crystal	symmetry	functional	K0 [GPa]
Y5Zn2Sb	#140	r²SCAN	61
Sr3Cu3Zn	#63	r²SCAN	38
C6H16Br4Cu2N2	#14	r2SCAN+rVV10	21
CaSc3Rh4	#166	r²SCAN	125
Y2O2(SO4)	#15	r²SCAN	132
Na4ZrMo4O16	#88	r²SCAN	54
MgZrF6	#225	r²SCAN	82
Ba2Au2Al	#12	r²SCAN	31
Sc4AgInAl2	#166	r²SCAN	81
Sr2AgAu2	#71	r²SCAN	51
ordered Ga0.5Al0.5O	#166	r²SCAN	177
ZrGe2O6	P-31m	r²SCAN	236
Li2Ta2O3F6	#152	r²SCAN	48
L12 HfRh3	-	r²SCAN	240
BaMg2Ga2N4	#8	r²SCAN	129
C14H6Dy2K2O18	#2	r2SCAN+rVV10	37
Sr3Al2ZrO8	#164	r²SCAN	113
RbAg(NO3)2	#14	r²SCAN	25
Rb4Nb2Si8O23	#2	r²SCAN	46
BaSrYSbO6	#216	r²SCAN	142
ZrTaB3	Cmcm	r²SCAN	268
ZnBeSe2	Cm	r²SCAN	71
Sr4Si2O7F2	#14	r²SCAN	79
HoMn6Sn6	#191	r²SCAN	65